DFT results

crystal	symmetry	system	theory	remark	result	measured
RhTi	Pm-3m	keeping the FeRh lattice	CHGNet 0.3.0 (machine-learned potential)	without LO-TO splitting	highest phonon wavenumber at q = 0 (without LO–TO splitting) 118 1/cm	-
WO2	P42/mnm	keeping the HfO2 lattice	AM05	-	density of states within about 0.2 eV of the Fermi energy 0.849 states/eV per atom	-
Al4Te2SeS	P3m1	-	GW (G₀W₀@PBE)	-	calculated lowest direct bandgap 2.320 eV	-
GaAl2BAs4	Cm	+2.4% uniaxial strain along [100]	r2SCAN meta-GGA	-	CBM effective mass 0.18 m_0	-
Fe4Co3Pd	P4/mmm	-	PET-OMat-S (machine-learned potential)	-	enthalpy of formation 0.01 eV/atom	-
ZnCdO2	R3m	-	DFT (PBE)	without LO-TO splitting	highest phonon wavenumber at q = 0 (without LO–TO splitting) 513 1/cm	-
Mo4S7Se	P3m1	-1% isotropic strain within the (0001) plane	optB88-vdW	-	CBM effective mass 0.60 m_0	-
V4Ba3KO12	Pmmm	-	PBE+U	-	calculated E_CBM − E_VBM over the mesh k-points only (may exceed the true Eg, taken as 0 if below 0.1 eV) 0.00 eV	-
SnSi2O6	C2	sheared by +3.6% between the [001] and [010] axes	DFT (PBE)	-	calculated lowest direct bandgap 3.143 eV	-
14H-SiC	P3m1	-	r2SCAN meta-GGA	-	CBM effective mass 0.46 m_0	SiC (α, wurtzite, P63mc): electron mass = 0.6 m_e
Si4C3Ge	P-43m	-	DFT-LDA	-	atomic volume 12.3 Å³/atom	-
Cu4KSe3	P4/mmm	-1.2% [100] uniaxial strain	DFT (PBEsol)	-	density of states within about 0.2 eV of the Fermi energy 0.391 states/eV per atom; elastic strain energy 0.430 meV atom⁻¹; longitudinal stress in uniaxial tension (+) or compression (−) -0.590 GPa	-